{"formula": "rhombohedral CdZn₆S₇", "sg": "R3m, #160", "case": "Bi replacing Zn (site 2 of 6), 1 in 18", "xc": "r2SCAN+D4", "total spin moment ms of the cell [Bohr magnetons]": 1, "largest on-site spin moment [Bohr magnetons]": 0.307}
{"formula": "CdI2-type silicon disulfide", "case": "Nb replacing Si, 1 in 9", "xc": "rVV10", "remark": "doubtful: the moment doesn't fit the electron count, so bands are partly filled on this k-mesh", "total spin moment ms of the cell [Bohr magnetons]": 0.779, "largest on-site spin moment [Bohr magnetons]": 0.320}
{"formula": "post-perovskite magnesium metagermanate", "sg": "Cmcm, #63", "case": "Fe replacing Ge, 25% Fe", "xc": "PBEsol+SOC", "total spin moment ms of the cell [Bohr magnetons]": 1.999, "largest on-site spin moment [Bohr magnetons]": 1.645, "maximum magnitude of the site-projected orbital moment [Bohr magnetons]": 0.020}
{"formula": "trigonal In₅GaSe₄S₂", "sg": "P3m1, #156", "case": "Cl replacing S (site 2 of 2), 1 in 6", "xc": "r2SCAN+D3(BJ)", "remark": "doubtful", "total spin moment ms of the cell [Bohr magnetons]": 0.375, "largest on-site spin moment [Bohr magnetons]": 0.028}